DFT results

At the BEEF-vdW on rev-vdW-DF2 geometries level, an ordered monolayer of the phosphonic acid C4H11O3P (R-PO(OH)2 → RPO3H* + ½ H2, R = butyl) on bare CoSi2(111), ending in a Si-Co-Si trilayer (3.28 molecules per nm², 2 per cell) (remark: not checked against measurements) shows a substrate work function before coating of 5.37 eV.